DFT results

## Al8Fe4Nb (space group I4/mmm)
DFT (PBEsol) results
average phonon-limited current spin polarization: 36 %
maximum spin polarization of the phonon-limited current over all directions: 39 %
magnitude of the average transport spin polarization (electron–phonon scattering only): 36 %
e-ph-limited resistivity at 300 K, minimised over current direction: 23.19 micro-ohm cm

## Pd5Mn3 (space group P4/mmm)
DFT (PBEsol) results
average phonon-limited current spin polarization: 52 %
maximum spin polarization of the phonon-limited current over all directions: 56 %
magnitude of the average transport spin polarization (electron–phonon scattering only): 52 %
e-ph-limited resistivity at 300 K, minimised over current direction: 10.17 micro-ohm cm

## Pt5Co24 (space group I-43m)
DFT (PBEsol) results
average phonon-limited current spin polarization: 98 %
maximum spin polarization of the phonon-limited current over all directions: 98 %
magnitude of the average transport spin polarization (electron–phonon scattering only): 98 %
e-ph-limited resistivity at 300 K, minimised over current direction: 11.39 micro-ohm cm

## L12 Ni3Fe
DFT (PBEsol) results
average phonon-limited current spin polarization: 92 %
maximum spin polarization of the phonon-limited current over all directions: 92 %
magnitude of the average transport spin polarization (electron–phonon scattering only): 92 %
e-ph-limited resistivity at 300 K, minimised over current direction: 2.05 micro-ohm cm